Calculated properties

When amorphous Si72Ba28 oxynitride with 40% N is calculated with r²SCAN+rVV10 (remark: a learned potential made the glass; this method failed its lab check; its conductivities tend to be low), the Allen–Feldman κ at 100 K is 0.334 W/(m K), the Allen–Feldman κ at 150 K is 0.469 W/(m K), the Allen–Feldman κ at 200 K is 0.566 W/(m K), the Allen–Feldman κ at 250 K is 0.637 W/(m K), the Allen–Feldman κ at 400 K is 0.761 W/(m K) and the Allen–Feldman κ at 500 K is 0.805 W/(m K).